| formula | space group | case | method | remark | result |
|---|---|---|---|---|---|
| Sc2SiO4(CO3) | P-1 | p-type transport | r2SCAN + spin-orbit coupling | The holes are so heavy that they may hop rather than move in bands, which the calculation assumes | Seebeck coefficient (1e+18 cm⁻³ doping, 600 K) 784 μV K⁻¹; Seebeck coefficient (1e+19 cm⁻³ doping, 600 K) 585 μV K⁻¹; Seebeck coefficient (1e+20 cm⁻³ doping, 600 K) 387 μV K⁻¹; Seebeck coefficient (1e+21 cm⁻³ doping, 600 K) 186 μV K⁻¹ |
| CdP2 | I4122 | - | r2SCAN + spin-orbit coupling | The undoped crystal's own electrons and holes change the coefficient by 10 μV/K or more up to 10¹⁸ per cm³ at 900 K, and the second set's often at heavier doping and lower temperature too. Those values hang on the gap, and on giving electrons and holes the same relaxation time. r2SCAN usually makes a gap too narrow. HSE06 gives these bands a gap of 1.36 eV | σ_a/τ (undoped, 600 K) 0.00021 ×10¹⁸ per Ω m s; σ_a/τ (undoped, 900 K) 0.0095 ×10¹⁸ per Ω m s; c-axis electrical conductivity per relaxation time σ/τ of the undoped material at 600 K 0.00082 ×10¹⁸ per Ω m s; c-axis electrical conductivity per relaxation time σ/τ of the undoped material at 900 K 0.036 ×10¹⁸ per Ω m s |
| LiSr4B3N6 | Im-3m | - | DFT (r2SCAN) | - | strongest IR peak position 1699 cm-1; intensity of the strongest infrared line 5139 km/mol; total intensity of the IR-active modes 10443 km/mol; max. polar LO freq. 1732 cm-1 |
| CaCoP2O7 | P-1 | at a temperature of 300 K | r2SCAN+U | - | 50% thermal conductivity accumulation frequency 75 cm-1; 90% thermal conductivity accumulation frequency 292 cm-1 |
| BaAg2O2 | I41/amd | - | DFT (r2SCAN) | - | specific isochoric heat capacity c_v at T = 298 K 0.291 J/g·K |
| Pd6Sn2As | P-62m | - | DFT (r2SCAN) | - | electron-phonon resistivity at 300 K 16.0 μΩ-cm |
| K2MoO4 | C2/m | - | DFT (r2SCAN) | - | ion-clamped dielectric constant 2.60; ε_ion 4.60; refraction index 1.61; birefringence magnitude 0.010; optical reflectivity at photon energies below E_g 0.055; electronic polarizability α_e 10.5 Å³ per formula unit |
| PtSi3As2 | P1 | at 600 K | DFT (r2SCAN) | - | κ_L along a 11 W/mK; κ_lat (b axis) 12 W/mK; c-axis lattice thermal conductivity 11 W/mK |